r2SCAN+rVV10 gives PbTe₂ (I4/mcm, tetragonal) a N(E_F) including spin-orbit coupling of 0.07 per eV per atom.
r2SCAN+U shifted to the HSE06 gap predicts that UInNa₂Cl₈ (P2/m, monoclinic) has a n(0) of 1.76, an optical dielectric constant of 3.10, a real part of the complex refractive index at 589 nm of 1.72, a long-wavelength birefringence of 0.085, a birefringence at 589 nm of 0.191 and a threshold energy for direct absorption of 1 per micrometer of 1.64 eV.
r2SCAN+U gives NiMg₃₀CuO₃₂ (P4/mmm, tetragonal) an electron density-of-states effective mass of 12 m0, an effective density of states in the conduction band at room temperature of 1.1e+21 cm^-3, an energy separation to the next conduction band of the same spin of 2.68 eV, an energy distance to the bottom of the conduction band of opposite spin of 3.21 eV, a m_h* of 2.1 m0 and a m_h* (DOS) of 4.6 m0.
r2SCAN+rVV10 predicts that CrMn₂Te₄ (Imma, orthorhombic) has a calculated insulating-spin bandgap of 0.43 eV.
r2SCAN+rVV10 shifted to the HSE06 gap predicts that ScTlCl₄ (P2/c, monoclinic) has a n(0) of 1.88, an optical dielectric constant of 3.54, a real part of the complex refractive index at 589 nm of 1.93, a long-wavelength birefringence of 0.066, a birefringence at 589 nm of 0.078 and an Abbe number of 24.
r2SCAN meta-GGA predicts that Hf3Zn2Al (P4/mmm) has an absorption cross section per unit volume of a small sphere in water from 400 to 700 nm of 15 μm²/μm³ and an absorption cross section per unit volume of a small sphere in water from 700 to 1350 nm of 5.3 μm²/μm³.
r2SCAN meta-GGA predicts that Ni₃P₂ (C2/m, monoclinic) (remark: metallic, and in good metals electrons carry most of the heat) has a ratio of bulk to shear moduli (K/G) of 2.58, a v_l of 6.35 km/s, a shear-wave speed c_s of 3.21 km/s, a Debye velocity of 3.60 km/s, a Debye temperature of 472 K and a lower limit of lattice thermal conductivity of 1.4 W/mK.
r2SCAN meta-GGA gives AlGa₃Zr₃ (C2/m, monoclinic) a real part ε_1 of the complex permittivity for 633 nm light of 3.9 and an imaginary part of the dielectric function at 633 nm of 18.
r2SCAN meta-GGA predicts that Pd₆TaHf (P6₃/mmc, hexagonal) has a real part ε_1 of the complex permittivity for 633 nm light of 27 and an imaginary part of the dielectric function at 633 nm of 32.
r2SCAN meta-GGA gives V6FePd (Pm-3) a V-3d N(E_F) per eV per V atom of 0.73, a Fe-3d N(E_F) per eV per Fe atom of 0.44 and a Pd-4d N(E_F) per eV per Pd atom of 0.24.
r2SCAN+U gives PuB₃F₁₂ (P6₃/m, hexagonal) a calculated direct gap E_g^dir of 1.92 eV and a calculated E_g (with SOC) of 1.82 eV.
r2SCAN meta-GGA gives In₂Ag₇Sr₃ (R-3m, rhombohedral) a V_zz at the In nucleus of -5.09 ×10²¹ V/m², an In quadrupolar asymmetry parameter η_Q of 0.00, an abs(C_Q) for In of 95.0 MHz and a highest nuclear quadrupole resonance frequency of indium of 15.8 MHz.